Simulation summary

When an O atom (neighbours Ga at 1.86 Å (which has 4 O), Ga at 1.94 Å (4 O), Zn at 2.10 Å (4 O), Zn at 2.25 Å (5 O); 2.4 Å from the defect) at an O vacancy holding one H (charge +1; as H on metal; the missing O was bonded to 1 Ga and 2 Zn; nearest metals Zn at 2.0 Å, Ga at 2.1 Å, Zn at 2.3 Å, Ga at 2.9 Å and Ga at 3.2 Å) in amorphous Ga-Zn-O with Ga:Zn = 1:1 is calculated with r²SCAN ΔSCF (remark: not checked against measurements; a learned potential made the glass; without the cell's charged background, about 0.2 eV higher per unit of positive charge), the O 1s core-level binding energy shift relative to the O average in the defect-free film is 0.20 eV.
We ran PBEsol ΔSCF on HSE06 geometries on an O atom (bonded to 1 H at 0.97 Å and 3 Al at 1.91 to 1.99 Å; bonded to the added H; 4.6 Å into the amorphous Al2O3 from the interface) at interstitial H (charge +1; 3.6 Å into the amorphous Al2O3 from the interface) in a stack of amorphous Al2O3 on amorphous In3GaZn2O8 (remark: atoms' shifts narrowly missed their lab check; one small model of the interface; includes a wider rearrangement of the stack) and found that its O 1s core-level shift relative to the same atom in the defect-free structure is 3.13 eV, its contribution of initial-state effects to the oxygen 1s XPS shift compared with the same atom without the defect is 2.79 eV and its contribution of final-state screening to the oxygen 1s XPS shift compared with the same atom without the defect is 0.34 eV.
We ran HSE06 ΔSCF on an O atom (bonded to 1 Si at 1.60 Å and 1 Hf at 2.05 Å with an angle of 99°; 4.5 Å from the defect's centre; 0.9 Å into the amorphous SiO2 from the interface) at an O vacancy (charge -2; 0.4 Å into the orthorhombic Hf0.5Zr0.5O2 from the interface) in a stack of (100)-oriented orthorhombic Hf<sub>0.5</sub>Zr<sub>0.5</sub>O<sub>2</sub> on amorphous SiO<sub>2</sub> (remark: atoms' shifts narrowly missed their lab check; one small model of the interface; the alloy is an ordered stand-in; includes this model's interface dipole) and found that its O 1s XPS shift relative to the mean line of pristine orthorhombic Hf<sub>0.5</sub>Zr<sub>0.5</sub>O<sub>2</sub> is -0.93 eV.
We ran LAK ΔSCF on r²SCAN geometries on an O atom (neighbours Ga at 1.90 Å (which has 4 O), Zn at 2.01 Å (4 O), In at 2.08 Å (5 O), Zn at 2.18 Å (5 O)) in amorphous In-Ga-Zn-O (In:Ga:Zn = 5:1:6) (defect-free, quenched sample 5) (remark: not checked against measurements; a learned potential made the glass) and found that its O 1s core-level binding energy shift relative to the O average in the defect-free film is 0.63 eV.